We ran DFT-r2SCAN on S1 Te1 W1 [F-43m] (in the SnSTe lattice) and found that its electronic density of states near the Fermi level (within about 0.4 eV) is 0.828 states/eV per atom.

When Ti5Ir [Cmmm] is calculated with AM05 (remark: doubtful: it includes the strain energy of another functional's geometry), the E_form is -0.34 eV per atom.